| formula | space group | system | theory | remark | E_vac − E_CBM [eV] |
|---|---|---|---|---|---|
| SnTeS4 | C2/m | nanosheet, 1 ML | SG4 | - | 4.99 |
| Ca4SrO5 | C2/m | (010) face, thickness t = 6.8 Å | PBEsol | - | 1.31 |
| SnCdPbTe3 | Imm2 | (010) face, thickness t = 9.4 Å | HSE06 | - | 4.01 |
| GaInPAs | Pmm2 | (010) face, thickness t = 10.2 Å | HISS | - | 3.98 |
| Sn4TiS5Se5 | - | neutral Se vacancy (site 4 of 5) in a sheet, 30-atom simulation cell | PBEsol | doubtful: it relaxed to a cell whose proportions differ from the given one's by over 8% | 5.53 |
| Sn3Se4 | C2/m | (110) face, thickness t = 11.5 Å | HSE06 | - | 4.90 |
| MoWS3Se | - | nanosheet | N12 | doubtful | 3.94 |
| Na3Sr3Sb2Bi | P-62m | (10-10) face, thickness t = 21.3 Å | r2SCAN+D4 | - | 2.08 |
| CdAs2 | P41212 | (001) surface, 10.3 Å film | r2SCAN+D3(BJ) | - | 3.36 |
| HfS2 | - | Ti substituting for Hf in a sheet, 6.25% Ti | sX-LDA | - | 5.42 |
| MgCaGe | Pnma | (100) face, thickness t = 11.1 Å | r2SCAN | - | 1.75 |
| La2WO6 | Pmn21 | (100) surface, 11.0 Å film | HISS+SOC | - | 3.71 |
| BaSrMgAs2 | Cmc21 | (100) surface, 4.5 Å film | r2SCAN | - | 1.37 |
| CdCaBaAs2 | Cmc2_1 | (110) face, thickness t = 8.6 Å | HSE06 | - | 2.03 |
| KGaSe2 | C2/c | (001) surface, 5.4 Å film | SCAN+rVV10 | - | 2.60 |
| Zn2CaRb2Se4 | C2/m | (010) face, thickness t = 8.2 Å | BEEF-vdW | - | 3.37 |